When a random alloy of CexLa1−xFe2P2 (x = 0.75) (I4/mmm) is calculated with r2SCAN meta-GGA, the ΔH_f is -0.88 eV atom⁻¹. When a C_N center in tetragonal HfMgN2 (I41/amd) is calculated with HSE06 hybrid DFT, the (+/3+) CTL above the VBM is 0.23 eV, the (+/3+) CTL below the CBM is 1.55 eV, the (0/+) CTL above the VBM is 0.27 eV, the (0/+) CTL below the CBM is 1.51 eV, the (−/0) CTL above the VBM is 0.54 eV and the (−/0) CTL below the CBM is 1.24 eV. When Eu on Li's site in Li4GeO4 (Cmcm) (site 8g at 0.15 0.27 0.25) is calculated with r2SCAN with HSE06 band edges, the unpaired electron number in the q = +2 state is 6, the unpaired electron number in the q = +1 state is 7 and the unpaired electron number in the q = -1 state is 7. When a (110)-oriented surface of tetragonal CrNb2B2 (P4/mbm) (Nb-terminated, with 2 Cr beneath) is calculated with r2SCAN meta-GGA, the E_vac − E_F is 4.24 eV.